1. half-Heusler MgCuBi (F-43m), neutral Bi vacancy, 24-atom cell: DFT-PBEsol electronic density of states near the Fermi level (within about 0.4 eV) 0.278 states/eV per atom
2. NbSbI (P-6m2, hexagonal): MS2 electronic density of states near the Fermi level (within about 0.4 eV) 0.645 states/eV per atom
3. B2 MoW (Pm-3m): RPBE electronic density of states near the Fermi level (within about 0.4 eV) 0.523 states/eV per atom
4. Pt3Pd2Ni3Si4 (Pm), neutral Pt-on-Ni antisite (4-fold site), 24-atom cell: DFT-r2SCAN electronic density of states near the Fermi level (within about 0.4 eV) 0.193 states/eV per atom
5. MoVS$_{2}$Te$_{2}$ (P3m1, trigonal), neutral vanadium vacancy, calculated in a cell of 24 atoms: PBE+D3(BJ) electronic density of states near the Fermi level (within about 0.4 eV) 0.343 states/eV per atom, spin polarization near the Fermi level 1.57 %, net μ$_{spin}$ per cell 0.439 Bohr magnetons, max. atomic spin moment m$_{s}$ 0.125 Bohr magnetons
6. Nb$_{2}$CuAl (Pmmm, orthorhombic), neutral H in an interstitial position, calculated in a cell of 32 atoms: MS2 electronic density of states near the Fermi level (within about 0.4 eV) 0.561 states/eV per atom
7. NbMoSSe$_{3}$ (P3m1, trigonal), substitutional Cl on the S site (next to 3 Nb), on 1 of 6 sublattice sites: r2SCAN+D3(BJ) electronic density of states near the Fermi level (within about 0.4 eV) 0.327 states/eV per atom
8. rutile-type RhO$_{2}$: WC electronic density of states near the Fermi level (within about 0.4 eV) 0.591 states/eV per atom
9. Ti3V2Ge3 (P63/mcm): LAK electronic density of states near the Fermi level (within about 0.4 eV) 0.654 states/eV per atom
10. TiZnTe4 (P2/m), neutral Te vacancy (4-fold site), 24-atom cell: DFT-PBE electronic density of states near the Fermi level (within about 0.4 eV) 0.489 states/eV per atom
11. HfZr3N4 (P-1), Se substituting for N (site 5 of 5), 1 in 16: DFT-PBEsol electronic density of states near the Fermi level (within about 0.4 eV) 0.329 states/eV per atom
12. Si2CGe (P3m1), neutral C vacancy, 36-atom cell: DFT-PBEsol electronic density of states near the Fermi level (within about 0.4 eV) 0.197 states/eV per atom
13. CsCd4As3 (R-3m), neutral Cs vacancy, 32-atom cell: DFT-r2SCAN electronic density of states near the Fermi level (within about 0.4 eV) 0.236 states/eV per atom
14. PdNiSi (P-62m, hexagonal), substitutional Ge on the Si site (next to 3 Ni and 6 Pd), x_Ge = 11.1%: DFT-r2SCAN electronic density of states near the Fermi level (within about 0.4 eV) 0.269 states/eV per atom
15. Li$_{2}$IrIn (F-43m, cubic), neutral Ir vacancy, calculated in a cell of 32 atoms: LAK electronic density of states near the Fermi level (within about 0.4 eV) 0.318 states/eV per atom
16. PtPd$_{2}$NiSi$_{4}$ (Pm, monoclinic), neutral Pt vacancy (site 1 of 2), calculated in a cell of 32 atoms: DFT-r2SCAN electronic density of states near the Fermi level (within about 0.4 eV) 0.277 states/eV per atom